[DD-PBE0 on HSE06 geometries] sapphire (aluminum(III) oxide), In atom occupying an Al lattice site, charge -1, spin 1/2, about C3 symmetry, nucleus: O with 4 Al at 1.85 to 1.99 Å, 3.15 Å from the atom with the most spin, mean of 3 alike (remark: this charge is never the stable one): isotropic hyperfine parameter a for ¹⁷O = -7.63 MHz, anisotropic ¹⁷O hyperfine coupling constant b (A∥ = a + 2b) = -0.54 MHz, eQV_zz/h at the ¹⁷O nucleus = 2.33 MHz, Voronoi spin population of the atom = 0.006 electrons
[LDA on r2SCAN+rVV10 geometries] freestanding (210)-oriented brookite (Pbca) TiO2 film 5 cation layers thick, Miller indices referred to a 9.2 × 5.4 × 5.1 Å cell, clean surface (remark: not checked against measurements; these methods wrongly put other TiO2 phases below rutile): formation energy from the bulk rutile polymorph (P42/mnm) = 190.9 meV per cation, E_rel of the parent bulk (ref. bulk rutile, P42/mnm) = -31.7 meV per cation
[a collision-limit estimate on CCSD(T)//PBE0-D3(BJ)] gas-phase reaction GaMe2(acac) → GaMe(acac) + Me, acac: acetylacetonato (remark: not checked against measurements): upper-limit estimate of log10(k∞ / s⁻¹) at T = 200 °C = -18.2, upper-limit estimate of log10(k∞ / s⁻¹) at T = 300 °C = -11.8, upper-limit estimate of log10(k∞ / s⁻¹) at T = 400 °C = -7.3
[transition-state theory on rev-vdW-DF2//r2SCAN+rVV10] amorphous WO3 with 4.1 OH per nm² (a model of tungsten's native oxide), reaction O-H* + Mo(C6H6)2 → O-Mo(C6H6)(C6H6·H)*, 1.46 nm² cell, gas at 10 Pa (remark: this method missed its lab check on sticking probabilities; a lower path may exist; a spin crossing wasn't calculated; a structure isn't fully relaxed; an electron probably moves on adsorption; may be too low, as electrons probably enter the slab's coarsely sampled conduction band; one patch of a glass that a learned potential made; the adsorbed molecule is an ion; the path was followed in a higher electronic state; the product can fall back, so it assumes a further step that takes 1 s; with estimated vibrations): log10 of the net turnover frequency in s⁻¹ at 150 °C, neglecting competing reactions = -4.4, log10 of the net turnover frequency in s⁻¹ at 250 °C, neglecting competing reactions = -5.4, log10 of the net turnover frequency in s⁻¹ at 350 °C, neglecting competing reactions = -6.6, log10 of the net turnover frequency in s⁻¹ at 450 °C, neglecting competing reactions = -7.5
[rev-vdW-DF2//r2SCAN+rVV10] amorphous HfO2 with 6.7 OH/nm², reaction InMe3 → InMe2* + Me* (InMe3 = trimethylindium), slab cell with a surface area of 1.19 nm² (remark: r2SCAN+rVV10 missed its lab check on barriers; one patch of a glass that a learned potential made; the saddle may be that of another motion): activation barrier relative to the adsorbed state = 0.40 eV, ΔE‡ relative to the separated reactants = -0.55 eV
[transition-state theory on ωB97M-V//PBE0-D3(BJ) with Lindemann falloff] gas-phase reaction Al(EtCp)(CH3)2 → AlH(CH3)2 + cyclo[C(CHCH3)CHCHCHCH] (remark: this method missed its lab check on main-group rates; the saddle lies below the separated products; a bond opens before this saddle, over an unknown barrier): upper bound on the rate constant as log10(k/s⁻¹), 300 °C, 100 Pa N2 = -3.1
[LDA] polar orthorhombic HfO2 (space group Pca2_1) with 3.12% of the cations replaced by Sc and 3.12% by Nb, fully relaxed, one Hf30ScNbO64 special quasirandom structure (SQS), single-domain, x_1 along the long axis and x_3 along P, with P referenced to fluorite (remark: not checked against measurements): piezoelectric strain coefficient d33 = -2.4 pm/V, piezoelectric strain coefficient d31 = -1.6 pm/V, piezoelectric strain coefficient d32 = -1.9 pm/V, piezoelectric strain coefficient d15 = -1.8 pm/V, piezoelectric strain coefficient d24 = 7.6 pm/V, d33,f with in-plane substrate clamping, along c = -3.63 pm/V
[PBE0-D3(BJ)//ωB97X-D3(BJ)] gas-phase formation of Co(HCOO)(CO)3 and CH3CHCH2 from Co(CH2CHCH2)(CO)3 and HCOOH by protonolysis (remark: the same calculation in ωB97M-V missed its lab check on activation energies): singlet TS enthalpy relative to isolated reactants (T = 298 K) = 109.0 kJ/mol
[r2SCAN-D4//ωB97X-D3(BJ)] gas-phase dipolar dissociation e⁻ + FeI2(CO)4 → FeI2(CO)3⁻ + CO⁺ + e⁻ (remark: not checked against measurements): minimum energy thermochemically required for the reaction at 0 K = 11.65 eV
[HISS] near-interface regular In–O bond, a-HfO2 on a-In2O3, 0.5 Å into the amorphous In2O3 from interface 1, total charge 0, reaction: among the atoms of In-O + H2, a step that breaks In-O, In-O, In-O, In-O, In-O, In-O and H-H and forms In-O, In-O, In-O, In-H, In-H, In-O, In-O, In-O and O-H (remark: one path at one site in one model; a more direct path may be much lower; may include a change elsewhere in the stack; not checked against measurements): energy of the transition state with respect to the neutral site plus free H2 = 2.00 eV
[r2SCAN ΔSCF on r2SCAN+rVV10 geometries] TiN(111) with a complete O monolayer at the would-be N positions and 1/3 ML of H bound to O, C atom (bonded to 3 H and In; one of 3 alike) of intact adsorbed InMe3, adsorbate coverage of 1.08 per nm² (remark: not checked against measurements; an idealized termination; the hole is probably overscreened in this small cell): EB(C 1s) + Φ(adsorbate-free surface) − EB(C 1s, C bonded to 3 H and In in gas-phase InMe3) = -1.81 eV, final-state (screening) part of the C 1s shift (relative to C bonded to 3 H and In in gaseous InMe3, after adding the adsorbate-free surface's work function) = -1.30 eV
[r2SCAN] amorphous In-Ga-Zn oxide (In:Ga:Zn = 4:2:3), H atom (of a hydroxyl; nearest O at 0.979 and 1.86 Å; its O has Ga at 1.95 Å (which has 4 O), Zn at 2.02 Å (4 O), Zn at 2.25 Å (5 O)) at interstitial H (charge -1; as a hydroxyl; nearest metals Ga at 2.3 Å, Zn at 2.5 Å, Zn at 2.5 Å, Zn at 2.5 Å and Ga at 2.6 Å) (remark: such values missed their lab check, which had only other elements; a learned potential made the glass; it may ionize in a larger cell; metals trap two of the electrons, and in HSE06 such forms are almost never as stable as charge +1): ²H NMR quadrupolar coupling parameter C_Q = 0.251 MHz, EFG asymmetry parameter η = 0.03
[HSE06] BN in F-43m, vacancy of N, in its lowest form at each charge (remark: not checked against measurements): relaxation volume (charge state +1, electron reservoir at the VBM) = -0.8 Å3, relaxation volume in charge state +1 with the Fermi level at the conduction band minimum = -0.3 Å3, sensitivity of the defect formation energy to biaxial tensile strain in the (001) plane, charge state +1, electron chemical potential at the VBM = 33 meV/%, rate of change of formation energy with axial tensile strain, stress applied along [110] only, charge +1, electron chemical potential at the valence band maximum = 17 meV/%
[ωB97M-V//ωB97X-D3(BJ)] gas-phase ion-pair formation e⁻ + SiMe2(vinyl) → SiMe2⁺ + C2H3⁻ + e⁻ (remark: not checked against measurements): minimum energy thermochemically required for the reaction at 0 K = 10.04 eV
[r2SCAN+rVV10 on rescaled rev-vdW-DF2 geometries] Ga_Ru in Ru(0001) (site depth 2.1 Å) (remark: the same calculation in rev-vdW-DF2 missed its lab check on pure metals): E_form(Ga_Ru) with respect to GaH3(g) − 3/2 H2(g) and solid Ru = -1.79 eV, E_seg (vs. equivalent site 4.2 Å deep, negative when this site is preferred) = -0.13 eV
[r2SCAN on PBEsol geometries] orthorhombic titanium monosilicide (TiSi) in Pnma, orthorhombic, randomly placed Si atoms on Ti sites, 24% of Ti sites, equivalent to 12.0 per 100 total lattice sites (remark: the lattice partly rebuilt itself on relaxing): DOS at EF = 0.47 states/(eV atom)